Simulation summary

| crystal | system | theory | remark | result |
|---|---|---|---|---|
| polar Pca2₁ phase of ZrO2 with 6.25 cat.% Ga and 6.25 cat.% Nb | σ = 0, single SQS configuration, Zr28Ga2Nb2O64 | r²SCAN+rVV10 | - | volume per cation 33.59 Å^3; average anion off-centering along the polar direction, relative to the fluorite sites 0.259 Å |
| wurtzite AlN with Zn on 8.33% of the cation sites and Hf on 8.33% of the cation sites | (0001) film at 0% biaxial strain, one quasi-random Al40Zn4Hf4N48 cell | r²SCAN+rVV10 | - | volume per cation 21.67 Å^3; unit-cell c/a ratio 1.584; ū (cell-averaged internal parameter) 0.3852; (σ_xx + σ_yy)/2 with z along the plane normal, tensile positive 0.0 GPa |
| Pca2₁ Hf0.5Zr0.5O2 with 6.25% Al on cation sites, compensated by vacancies on 1.56% of O sites | (111) film, biaxial strain ε = -1%, one quasi-random cation arrangement in a Hf15Zr15Al2O63 cell | r²SCAN+rVV10 | - | volume per cation 32.89 Å^3; average anion off-centering along the polar direction, relative to the fluorite sites 0.234 Å; (σ_xx + σ_yy)/2 with z along the plane normal, tensile positive -3.4 GPa |
| ZnO, layered hexagonal structure, planar layers (constrained) | relaxed lattice, no epitaxial constraint | r²SCAN+rVV10 | - | volume per cation 22.41 Å^3; unit-cell c/a ratio 1.303 |
| Ti:Hf0.5Zr0.5O2 in the antipolar Pbca phase, 37.5 cation% Ti | σ = 0, single SQS configuration, Ti12Hf10Zr10O64 | r²SCAN+rVV10 | - | volume per cation 31.17 Å^3 |
| polar orthorhombic (Pca21) HfO2 with Ti on 3.12% of the cation sites | stress-free, one quasi-random Hf31TiO64 cell, uniform polarization reversal with oxygen crossing the cation planes, through Pbcm | r²SCAN+rVV10 | - | transition-state volume per cation 32.15 Å^3; calculated E_gap (at the transition state) 3.59 eV |
| wurtzite ZnO with 4.17% Na on the cation sublattice compensated by V_O on 2.08% of O sites | σ = 0, single SQS configuration, Zn46Na2O47 | r²SCAN+rVV10 | - | volume per cation 23.74 Å^3; unit-cell c/a ratio 1.606; ū (cell-averaged internal parameter) 0.3828 |
| Pca2₁ Hf0.5Zr0.5O2 with 6.25% Ge on the cation sites | (001) film, biaxial strain ε = +1%, one quasi-random cation arrangement in a Hf15Zr15Ge2O64 cell | r²SCAN+rVV10 | - | volume per cation 33.92 Å^3; average anion off-centering along the polar direction, relative to the fluorite sites 0.225 Å; (σ_xx + σ_yy)/2 with z along the plane normal, tensile positive 3.9 GPa |
| polar orthorhombic (Pca21) Hf0.5Zr0.5O2 with Y on 12.5% of the cation sites and Nb on 12.5% of the cation sites | stress-free, one quasi-random Hf12Zr12Y4Nb4O64 cell, uniform polarization reversal with oxygen crossing the cation planes, through Pbcm | r²SCAN+rVV10 | - | transition-state volume per cation 33.16 Å^3; calculated E_gap (at the transition state) 3.48 eV |
| monoclinic (P21/c) Hf0.5Zr0.5O2 with La on 6.25% of the cation sites and compensating vacancies on 1.56% of the O sites | clamped to the polar phase's (001) plane at -3% biaxial strain, in its own lowest orientation, one quasi-random Hf15Zr15La2O63 cell | r²SCAN+rVV10 | - | volume per cation 33.71 Å^3; (σ_xx + σ_yy)/2 with z along the plane normal, tensile positive -13.2 GPa |
| Pca2₁ ZrO2 with 18.8% Sc on cation sites, compensated by vacancies on 4.69% of O sites | stress-free, single Zr26Sc6O61 special quasirandom structure, collective polarization reversal through the nonpolar tetragonal intermediate | r²SCAN+rVV10 | a more distorted form of the stress-free polar phase is lower | transition-state volume per cation 33.49 Å^3; calculated E_gap (at the transition state) 3.76 eV |
| tetragonal polymorph of HfO2 (P42/nmc) with carbon replacing 3.12% of the host cations | σ = 0, single SQS configuration, Hf31CO64 | r²SCAN+rVV10 | the tetragonal cell is distorted, and is tetragonal only on average | volume per cation 33.24 Å^3 |